Q: What does DD-r2SCANH give for tetragonal CsRbVF₂Br₄ (I-4m2, tetragonal)?
A: The maximum site-projected spin moment is 1.016 Bohr magnetons.

Q: What does optB88-vdW give for AgPd2Zn (Fm-3m)?
A: The near-Fermi-level density of states (DOS, window half-width ≈ 0.2 eV) is 0.220 states/eV per atom.

As measured, unstrained SiC (4H, P63mc) has an electron mass of 0.36 m_e (300 K).
Task: estimate the rMGGAC result for 4H-silicon carbide (+1.2% shear strain between [1-100] and [0001]) (remark: doubtful).
Answer: electron effective mass 0.35 m₀

Q: What does LDA give for rhombohedral LiAlPb₂O₆ (R3, rhombohedral) (remark: doubtful: it includes the strain energy of another functional's geometry)?
A: The E_f is -1.97 eV/atom.